Cu2CdIn2S5 (space group Cm) by HSE06 → total magnetic moment per atom 0.00 μB per atom
SrLa2O4 (space group Fd-3m) by AMSET without the carriers' screening of phonons (r2SCAN's bands fitted to HSE06's, with spin-orbit coupling) → electron mobility at 900 K (AMSET) 4 cm²/(V s), peak n-type thermoelectric power factor S²σ at 900 K from AMSET 4.3 μW/(cm K²), S (AMSET, n_e = 10¹⁹ cm⁻³, T = 900 K) -388 μV/K, peak dimensionless figure of merit for electron carriers at 900 K with an assumed phonon thermal conductivity κ_ph 0.27, AMSET electron mobility along the second-best axis at 900 K 4 cm²/(V s), polar optical phonon scattering rate of electrons in the pure crystal at 900 K 653.4 per ps
Tl2MgSnTe4 (space group I-42m), (110) face by r2SCAN+rVV10 → ionisation energy 4.65 eV
Si2S (space group Cmcm) by HSE06, intrinsic part, bands filled at 300 K → spin-Hall conductivity (SHC) at the HSE06 level 0 ħ/e S/cm, HSE06 spin Hall conductivity with spin polarization parallel to the spin current 0 ħ/e S/cm
Co2B (space group I4/mcm), (112) face by r²SCAN → surface formation energy 2.77 J m-2
kesterite Ag2ZnSnS4 by r²SCAN → bulk modulus B 62 GPa
Nb2Se (space group P4/nmm) by linear response in r2SCAN → λ_ep 0.91
Ba3Sc4O9 (space group R-3m) by r2SCAN+rVV10 → average volume per atom 14.3 Å3/atom
TiMn2 (space group P63/mmc) by r2SCAN+DMFT at 600 K with a fixed double counting, paramagnetic, from the conductivity under 0.5 eV → plasma energy ħω_p from σ_1(ω) below 0.5 eV in dynamical mean-field theory 4.21 eV
Cs4O (space group I41/amd), (111) surface by r2SCAN+rVV10 (remark: perhaps lowered by a distortion) → surface formation energy 0.06 J m-2
BaY2F8 (space group C2/m) by r2SCAN0 → average volume per atom 13.8 Å3/atom
Sc2GaAs (space group Cmcm), (111) face by r²SCAN → surface formation energy 0.99 J m-2
V3Zn (space group Pm-3n), (321) surface by PBEsol → surface formation energy 2.60 J m-2
Ba5Bi3 (space group P63/mcm) by r2SCAN+rVV10 → density ρ 6.17 g/cm3, decomposition energy (negative if stable) -42 meV per atom, atomization energy per atom 3.49 eV atom⁻¹; vs observed: density 6.31 g/cm³ (Mn5Si3 type, X-ray diffraction)
Hf2B3 (space group Cmcm) by derived from Eliashberg theory (on r2SCAN's linear response, with PBEsol's spin-orbit correction) → clean-limit depairing current density 0.00 MA/cm²
rock-salt ZrC (space group Fm-3m) by r2SCAN with spin-orbit coupling → E_inv (r2SCAN, negative for inverted bands) -1.69 eV